First-principles data

When Sb2Se2Te (R-3m) is calculated with r2SCAN0, the calculated width of the largest electronic gap close to E_F is 1.307 eV and the calculated electronic gap between occupied and empty levels is 1.307 eV.
When CCrMo2N2 (P-6m2) is calculated with PBEsol, the K_0 is 374 GPa.